At the r²SCAN level, AgBS2O8 (P4/ncc) shows a compression modulus of 40 GPa. At the r²SCAN level, Ca$_{2}$Au$_{4}$ZnSn$_{3}$ (P$\bar{4}$m2) shows an ε′(633 nm) of -3.6 and an imaginary relative permittivity (2nk) at 633 nm of 16. At the r²SCAN level, La$_{2}$Fe (Pnma) shows a nearest-neighbour bond length d(La–Fe) of 2.80 angstrom. At the r²SCAN+rVV10 level, SrSb$_{2}$F$_{12}$ (P$\bar{1}$) shows an electron mass 2° off the [10$\bar{1}$] direction of 0.76 m0, an electron mass 29° off the [111] direction of 0.77 m0 and an electron mass 21° off the [1$\bar{1}$0] direction of 0.79 m0.